Simulation summary

PBEsol run on Y₃PtAl₃Si₂ (P6̄2m) finished: bulk modulus B0 = 107 GPa
PBEsol run on LiBa₂O₆I (Fm3̄m) finished: volume = 13.5 Å^3/atom
r2SCAN run on Cd4ZnSe2Te3 (R3m) finished: computed Eg (direct) = 0.560 eV
r2SCAN run on SbAlO₂S (P4mm) finished: softest optical mode frequency at q = 0 (negative if unstable) = -56.85 cm-1
vdW-DF run on MgSbS₂I (C2/m) finished: computed energy band gap = 1.25 eV
HSE06 run on Li₂AuIn (F4̄3m) finished: computed energy band gap = 0.00 eV
PBEsol run on InMnP (P4/nmm) (remark: without LO-TO splitting) finished: maximum zone-center phonon frequency (no LO-TO splitting) = 362 cm-1
LAK run on Mg3ZnO4 (P-6m2), at 6 GPa finished: volume = 10.8 Å^3/atom
r2SCAN run on BeZn₃S₄ (P4̄3m) finished: D_calc = 3.806 g cm⁻³, ⟨dNN⟩ = 2.213 Å, unit cell dimension a = 5.259 Å, average distance between Zn and its 4 nearest neighbours = 2.324 Å, average distance between Be and its 4 nearest neighbours = 2.147 Å
LAK run on Sc2CaSnO6 (R3) finished: computed energy band gap = 4.48 eV
r2SCAN run on Ga₉NAs₈ (P31m), biaxially strained by +2.4% in the (101̄0) plane finished: cell length c = 9.819 Å, D_calc = 5.208 g cm⁻³, ⟨dNN⟩ = 2.324 Å, minimum first-shell coordination distance d_min of N = 2.062 Å, longest N bond length in the first coordination shell = 2.093 Å, lattice strain perpendicular to the (101̄0) planes = -1.162 %
HSE06 run on Sc₂YAlN₄ (P3m1) (remark: without LO-TO splitting) finished: maximum zone-center phonon frequency (no LO-TO splitting) = 712 cm-1
r²SCAN+D3(BJ) run on Al₂PBi (I4̄2d), uniaxially strained by +1.5% along [001] finished: computed energy band gap = 1.30 eV
SevenNet-l3i5+D3(BJ) (machine-learned potential) run on Bi₂S₂Te (C2/m) finished: volume = 28.2 Å^3/atom
r2SCAN run on Pt₄Cu (I4/mmm) (remark: without LO-TO splitting) finished: maximum zone-center phonon frequency (no LO-TO splitting) = 226 cm-1
MS1 run on Zr₄CN (Cmmm) finished: volume = 16.6 Å^3/atom
AM05 run on Ag₂H₆As₂IBr (Pm) finished: electron effective mass = 0.33 m₀
PET-OMAD-S (machine-learned potential) run on Mg₂AgAlTe₄ (I4̄2m) finished: shear modulus (VRH average) = 14.54 GPa, isotropic Young's modulus in the Voigt–Reuss–Hill (VRH) scheme = 38.88 GPa, elastic modulus C11 = 52.94 GPa, elastic modulus C12 = 33.76 GPa, elastic modulus C13 = 33.38 GPa, elastic modulus C33 = 51.80 GPa
HSE06 run on HfRu2P2 (I4/mmm) (remark: doubtful: it includes the strain energy of another functional's geometry) finished: formation energy = -1.00 eV atom⁻¹
r²SCAN+D3(BJ)+SOC run on Sc2Ir (I4/mmm) finished: formation energy = -0.74 eV atom⁻¹
mBEEF run on TaGe (I4₁/amd) finished: average DOS within approximately ±0.2 eV of the Fermi level = 0.715 states/eV per atom, mean Fermi speed = 4.776 10⁵ m/s
HISS run on Mo5RuRhAl (Pmm2) finished: computed energy band gap = 0.00 eV
r²SCAN+SOC run on Y₂Au₃Zn (R3̄m) finished: volume = 20.1 Å^3/atom
rVV10 run on Ni₄TeS₃ (Pm) (remark: without LO-TO splitting) finished: maximum zone-center phonon frequency (no LO-TO splitting) = 334 cm-1